Computed values

[r2SCAN+rVV10] hexagonal CeUH2Cl4 (P-6m2, no. 187): net magnetic moment = 0.0 μB/atom
[r2SCAN+U] monoclinic BaYCoMnO5 (Cm, no. 8): net magnetic moment = 0.2 μB/atom
[r2SCAN] tetragonal Ba5Pt2Sn (I4/mcm, no. 140): net magnetic moment = 0.0 μB/atom
[r2SCAN] orthorhombic Y3Sc5 (Pmm2, no. 25): net magnetic moment = 0.7 μB/atom
[r2SCAN] MnRh3H4 (Pm-3m): net magnetic moment = 0.7 μB/atom
[r2SCAN] orthorhombic V3FeN (Cmcm, no. 63): net magnetic moment = 0.0 μB/atom
[r2SCAN+rVV10] rhombohedral Rb4Sc3UTe8 (R-3m, no. 166): net magnetic moment = 0.2 μB/atom
[r2SCAN+rVV10] RbBaUSe4 (I4mm): net magnetic moment = 0.0 μB/atom
[r2SCAN+U+rVV10] monoclinic CuCr(NH3)4O4 (C2/c, no. 15): net magnetic moment = 0.0 μB/atom
[r2SCAN] monoclinic Li2Cu2PuSe4 (C2/m, no. 12): net magnetic moment = 0.0 μB/atom
[r2SCAN] Li3Rh2PaS6 (C2/m): net magnetic moment = 0.2 μB/atom
[r2SCAN+rVV10] tetragonal BaScMgBi2 (I-4m2, no. 119): net magnetic moment = 0.0 μB/atom
[r2SCAN] rhombohedral CaTi4Se8 (R-3m, no. 166): net magnetic moment = 0.0 μB/atom
[r2SCAN] tetragonal BaFe2As2 (I4/mmm, no. 139): net magnetic moment = 0.0 μB/atom
[r2SCAN+U] monoclinic Mn2(SO4)3 (C2/c, no. 15): net magnetic moment = 0.5 μB/atom
[r2SCAN] rhombohedral Ce5Th3N8 (R-3m, no. 166): net magnetic moment = 0.3 μB/atom
[r2SCAN] UCo4B (P6/mmm): net magnetic moment = 0.2 μB/atom
[r2SCAN] tetragonal Y2CoNi3Ge4 (P-4m2, no. 115): net magnetic moment = 0.0 μB/atom
[r2SCAN+rVV10] trigonal Cs2UAsSe6 (P-3m1, no. 164): net magnetic moment = 0.0 μB/atom
[r2SCAN+U] NiNbO4 (P2/c): net magnetic moment = 0.2 μB/atom
[r2SCAN+rVV10] Rb2PuBr4Cl2 (C2/m): net magnetic moment = 0.0 μB/atom
[r2SCAN+U] monoclinic TlNi(SO4)2 (C2/m, no. 12): net magnetic moment = 0.1 μB/atom
[r2SCAN+U] triclinic CuV6O15 (P1, no. 1): net magnetic moment = 0.0 μB/atom
[r2SCAN+U] tetragonal Ba2CeNbO6 (I4/m, no. 87): net magnetic moment = 0.1 μB/atom
[r2SCAN+rVV10] tetragonal LaNpO2I2 (P4mm, no. 99): net magnetic moment = 0.0 μB/atom
[r2SCAN] orthorhombic YCo (Pnma, no. 62): net magnetic moment = 0.0 μB/atom; vs measured: YCo (amorphous): saturation moment per atom = 0.3 μB (film, 4.2 K)
[r2SCAN] tetragonal Ti3CrNi12 (P4/mmm, no. 123): net magnetic moment = 0.2 μB/atom
[r2SCAN] monoclinic CrRuRh4 (C2/m, no. 12): net magnetic moment = 0.2 μB/atom
[r2SCAN] rhombohedral Gd2H4Se (R-3m, no. 166): net magnetic moment = 0.0 μB/atom
[r2SCAN+rVV10] orthorhombic K2LiVAs2 (Ibam, no. 72): net magnetic moment = 0.3 μB/atom
[r2SCAN+U] FeRh2O6 (P-31m): net magnetic moment = 0.2 μB/atom
[r2SCAN] Li2IrO4 (C2/m): net magnetic moment = 0.0 μB/atom